Simulation summary

crystal; symmetry; case; theory; substitution energy [eV]
HfRh6Si4; P-6m2, no. 187; Ir at the Rh position (IrRh) (5-fold site), 1-in-18 replacement; PBEsol; 0.3
KNaMg2Bi2; P4mm; Ge substituting for Bi (site 1 of 2), 1 in 8; PBEsol; 1.1